crystal & case & functional & remark & result \\
\hline
elementary step CH3CH2CH2C* + * → CH2CH2CH2C* + H* on Ir(211) & - & optB88-vdW//rev-vdW-DF2 & the same calculation in rev-vdW-DF2 missed its lab check & activation barrier from the adsorbed reactant 0.39 eV \\
reaction MoO(PhMe)* → MoO* + PhMe* on Mo(110) & - & r²SCAN+rVV10//rev-vdW-DF2 & the same calculation in rev-vdW-DF2 missed its lab check; the saddle has no imaginary mode on a rigid slab & activation barrier from the adsorbed reactant 0.98 eV \\
elementary step C2H6* + * → C2H5* + H* on Ru(0001) & - & r²SCAN+rVV10//rev-vdW-DF2 & the same calculation in rev-vdW-DF2 missed its lab check & activation barrier from the adsorbed reactant 0.58 eV; energy of the transition state relative to the gas-phase reactant 0.21 eV \\
reaction Co(Me-amd)* → Co(CH3NC(CH3)NCH2)* + H* on Co(0001) & Me-amd: N,N'-dimethylacetamidinate & rev-vdW-DF2 & this method missed its lab check & activation barrier from the adsorbed reactant 0.58 eV \\
the reaction cyclo[C(CH2)CHCHCHCH]* → cyclo[C(CH)CHCHCHCH]* + H* on Rh(211) & - & r²SCAN+rVV10//rev-vdW-DF2 & the same calculation in rev-vdW-DF2 missed its lab check; the slab's lower magnetic state isn't used & activation barrier from the adsorbed reactant 0.75 eV; energy of the transition state relative to the gas-phase reactant -3.44 eV \\